Calculated properties

When Cu2HgSnSe2S2 (Fmm2, orthorhombic) is calculated with BEEF-vdW (remark: doubtful: it includes the strain energy of another functional's geometry), the mixing enthalpy with respect to I-42m Cu2HgSnSe4 and I-42m Cu2HgSnS4 is 6.130 meV/atom.